Simulation summary

| compound | case | theory | remark | calculated strain-induced band-gap shift (dopant lattice strain only) [eV] |
|---|---|---|---|---|
| Si (Fd-3m) with Ga on 3.12% of the Si sites (1.5×10²¹ cm⁻³) | periodic array of neutral dopants, at the undoped r2SCAN lattice | r2SCAN meta-GGA | not checked against measurements | 0.007 |